First-principles data

r2SCAN predicts that the S–C complex (S_C–Cᵢ) in 4H-SiC [P6₃mc] (at a hexagonal (h) C lattice site, total spin moment 0 μB in the 0 charge state and 1 μB in the -1 charge state) (remark: it has rearranged away from the named sites; from an extrapolated curve; such values missed their lab check) has an E_rel (q = -1, from the q = 0 geometry) of 0.41 eV and a Huang–Rhys factor S for relaxation in charge state -1 from the geometry of charge state 0 of 7.0.

HSE06 predicts that the Lu–Lu complex (LuHf–LuHf) in monoclinic HfO₂ [P2₁/c] (total magnetic moment 0 μB for q = 0 and 1 μB for q = -1, metastable configuration at q = -1) (remark: one charge is never the lowest (negative U); from an extrapolated curve; such values missed their lab check) has an E_rel (q = 0, from the q = -1 geometry) of 2.65 eV.

DD-r2SCAN predicts that the N–vacancy complex (NO–VGa) in monoclinic Ga₂O₃ (CN(Ga site) = 4 O at 1.84 Å on average, CN(O site) = 3 Ga at 1.87 Å on average, total moment 2 μ_B in the 0 charge state and 1 μ_B in the -1 charge state) (remark: one charge is never the lowest (negative U); such values missed their lab check) has an E_rel (q = 0, from the q = -1 geometry) of 1.72 eV, a Huang–Rhys factor S for relaxation in charge state 0 from the geometry of charge state -1 of 62, an effective mode energy in charge state 0, one-dimensional 0/-1 configuration coordinate of 25 meV, an E_rel (q = -1, from the q = 0 geometry) of 1.74 eV, a Huang–Rhys factor S for relaxation in charge state -1 from the geometry of charge state 0 of 55 and an effective mode energy in charge state -1, one-dimensional 0/-1 configuration coordinate of 28 meV.

HSE06 gives a Hg-on-Ti substitution (HgTi) in rutile TiO₂ (μ_tot(q = -1) = 1 μB, μ_tot(q = -2) = 0 μB) (remark: one charge is never the lowest (negative U); depends on the cell's size; such values missed their lab check) an E_rel (q = -1, from the q = -2 geometry) of 0.84 eV, a Huang–Rhys factor S for relaxation in charge state -1 from the geometry of charge state -2 of 25, an effective mode energy in charge state -1, one-dimensional -1/-2 configuration coordinate of 27 meV, an E_rel (q = -2, from the q = -1 geometry) of 0.93 eV, a Huang–Rhys factor S for relaxation in charge state -2 from the geometry of charge state -1 of 28 and an effective mode energy in charge state -2, one-dimensional -1/-2 configuration coordinate of 27 meV.

HISS gives the Be–vacancy complex (BeGa–VN) in wurtzite GaN (μ_tot(q = +2) = 0 μB, μ_tot(q = +1) = 1 μB) (remark: one charge is never the lowest (negative U); such values missed their lab check) an E_rel (q = +2, from the q = +1 geometry) of 1.04 eV, a Huang–Rhys factor S for relaxation in charge state +2 from the geometry of charge state +1 of 44, an effective mode energy in charge state +2, one-dimensional +2/+1 configuration coordinate of 21 meV, an E_rel (q = +1, from the q = +2 geometry) of 1.09 eV, a Huang–Rhys factor S for relaxation in charge state +1 from the geometry of charge state +2 of 42 and an effective mode energy in charge state +1, one-dimensional +2/+1 configuration coordinate of 23 meV.

DD-r2SCAN predicts that the Bi–Sb complex (BiSi–SbSi) in diamond cubic Si (μ_tot(q = +1) = 1 μB, μ_tot(q = 0) = 0 μB) (remark: it has rearranged away from the named sites; the pair isn't bound at some charges; such values missed their lab check) has an E_rel (q = +1, from the q = 0 geometry) of 0.41 eV.

r2SCAN predicts that Nb on Ga's site in zinc-blende GaAs [F-43m] (net spin 1 μB at charge +1 and 2 μB at charge 0) (remark: such values missed their lab check) has an E_rel (q = +1, from the q = 0 geometry) of 0.09 eV, a Huang–Rhys factor S for relaxation in charge state +1 from the geometry of charge state 0 of 4.2, an effective mode energy in charge state +1, one-dimensional +1/0 configuration coordinate of 20 meV, an E_rel (q = 0, from the q = +1 geometry) of 0.09 eV, a Huang–Rhys factor S for relaxation in charge state 0 from the geometry of charge state +1 of 4.2 and an effective mode energy in charge state 0, one-dimensional +1/0 configuration coordinate of 21 meV.

DD-r2SCAN predicts that an Ir-on-Ge substitution (IrGe) in rutile GeO₂ (μ_tot(q = +1) = 2 μB, μ_tot(q = 0) = 1 μB) (remark: such values missed their lab check) has an E_rel (q = +1, from the q = 0 geometry) of 0.76 eV, a Huang–Rhys factor S for relaxation in charge state +1 from the geometry of charge state 0 of 9.8, an effective mode energy in charge state +1, one-dimensional +1/0 configuration coordinate of 70 meV, an E_rel (q = 0, from the q = +1 geometry) of 0.77 eV, a Huang–Rhys factor S for relaxation in charge state 0 from the geometry of charge state +1 of 9.8 and an effective mode energy in charge state 0, one-dimensional +1/0 configuration coordinate of 71 meV.

DD-r2SCAN predicts that Sb on La's site in hexagonal La2O3 [P-3m1] (net spin 1 μB at charge +1 and 0 μB at charge 0) (remark: one charge is never the lowest (negative U); such values missed their lab check) has an E_rel (q = +1, from the q = 0 geometry) of 1.17 eV, a Huang–Rhys factor S for relaxation in charge state +1 from the geometry of charge state 0 of 31, an effective mode energy in charge state +1, one-dimensional +1/0 configuration coordinate of 33 meV, an E_rel (q = 0, from the q = +1 geometry) of 1.29 eV, a Huang–Rhys factor S for relaxation in charge state 0 from the geometry of charge state +1 of 35 and an effective mode energy in charge state 0, one-dimensional +1/0 configuration coordinate of 33 meV.

HSE06 predicts that a vacancy of O next to a vacancy of Zr in HfZrO4 [Pc] (on the O site with 1 Hf + 2 Zr neighbours at a mean 2.11 Å, net spin 1 μB at charge +1 and 0 μB at charge 0, in a metastable form at charge +1) (remark: such values missed their lab check) has an E_rel (q = +1, from the q = 0 geometry) of 1.11 eV, a Huang–Rhys factor S for relaxation in charge state +1 from the geometry of charge state 0 of 33, an effective mode energy in charge state +1, one-dimensional +1/0 configuration coordinate of 28 meV, an E_rel (q = 0, from the q = +1 geometry) of 1.43 eV, a Huang–Rhys factor S for relaxation in charge state 0 from the geometry of charge state +1 of 39 and an effective mode energy in charge state 0, one-dimensional +1/0 configuration coordinate of 32 meV.

r2SCAN gives a Tc-on-Al substitution (TcAl) in w-AlN (μ_tot(q = -1) = 5 μB, μ_tot(q = -2) = 4 μB) (remark: such values missed their lab check) an E_rel (q = -1, from the q = -2 geometry) of 0.87 eV, a Huang–Rhys factor S for relaxation in charge state -1 from the geometry of charge state -2 of 30, an effective mode energy in charge state -1, one-dimensional -1/-2 configuration coordinate of 24 meV, an E_rel (q = -2, from the q = -1 geometry) of 0.69 eV, a Huang–Rhys factor S for relaxation in charge state -2 from the geometry of charge state -1 of 22 and an effective mode energy in charge state -2, one-dimensional -1/-2 configuration coordinate of 25 meV.

HSE06 gives a Fe-on-Ga substitution (FeGa) in CuAu-type In₀.₅Ga₀.₅As (μ_tot(q = 0) = 5 μB, μ_tot(q = -1) = 4 μB) (remark: such values missed their lab check) an E_rel (q = 0, from the q = -1 geometry) of 0.09 eV, a Huang–Rhys factor S for relaxation in charge state 0 from the geometry of charge state -1 of 4.7, an effective mode energy in charge state 0, one-dimensional 0/-1 configuration coordinate of 18 meV, an E_rel (q = -1, from the q = 0 geometry) of 0.09 eV, a Huang–Rhys factor S for relaxation in charge state -1 from the geometry of charge state 0 of 4.7 and an effective mode energy in charge state -1, one-dimensional 0/-1 configuration coordinate of 19 meV.

DD-r2SCAN gives the Si–vacancy complex (SiGe–VGe) in Ge-I (total magnetic moment 0 μB for q = 0 and 1 μB for q = -1, metastable configuration at q = -1) (remark: the spin is unsure; the pair isn't bound at some charges; depends on the cell's size; such values missed their lab check) an E_rel (q = 0, from the q = -1 geometry) of 0.03 eV, a Huang–Rhys factor S for relaxation in charge state 0 from the geometry of charge state -1 of 3.0, an effective mode energy in charge state 0, one-dimensional 0/-1 configuration coordinate of 9 meV, an E_rel (q = -1, from the q = 0 geometry) of 0.01 eV, a Huang–Rhys factor S for relaxation in charge state -1 from the geometry of charge state 0 of 0.83 and an effective mode energy in charge state -1, one-dimensional 0/-1 configuration coordinate of 10 meV.

DD-RSH-CAM gives the Au interstitial (Auᵢ) in c-BAs (remark: a lower state may be missing; a charge may not be stable; unreliable, as a larger cell changes the relaxation energy greatly; this method missed its lab check on levels) a Franck-Condon shift dFC for capture of a hole by a center of charge 0 of 0.36 eV and a mean energy of the phonons coupled to hole capture by a centre of charge 0 of 22 meV.

HISS predicts that interstitial H next to interstitial O in bixbyite In2O3 [Ia-3] (net spin 0 μB at charge +1 and 1 μB at charge 0, in a metastable form at charge +1) (remark: a lower electronic state was found; one charge is never the lowest (negative U); such values missed their lab check) has an E_rel (q = +1, from the q = 0 geometry) of 3.33 eV.

DD-r2SCAN gives a N-on-S substitution (NS) in cubic ZnS (μ_tot(q = +1) = 0 μB, μ_tot(q = 0) = 1 μB) (remark: it has rearranged away from the named sites; from an extrapolated curve; such values missed their lab check) an E_rel (q = +1, from the q = 0 geometry) of 0.90 eV.